Calculated properties

compound; space group; case; functional; remark; highest zone-center phonon frequency [cm-1]
WLuMgCaO6; Cm; lattice parameters set to CaMgScWO6 values; DFT-r2SCAN; without LO-TO splitting; 837